Calculations on Fe on B's site in BN (space group F-43m) (charge 0, spin 5/2, about Td symmetry, nucleus: B with 4 N at 1.53 to 1.58 Å, 2.61 Å from the atom with the most spin, mean of 12 alike) with PBEsol on HSE06 geometries yield a ¹¹B isotropic HFCC of 2.20 MHz, an A_dip(¹¹B) (A∥ = A_iso + 2A_dip) of 1.25 MHz, a ¹¹B quadrupolar coupling constant C_Q of 0.23 MHz and a net spin within the atom's Voronoi cell of 0.018 electrons.